| Crystal | Space group | System | Method | Conduction band minimum below the vacuum level [eV] | measured |
|---|---|---|---|---|---|
| α-quartz silicon dioxide(0001) surface | #154 | t_film = 5.5 Å | HSEsol | 4.4 | SiO2 (amorphous): electron affinity = 0.9 eV (300 K, approximate) |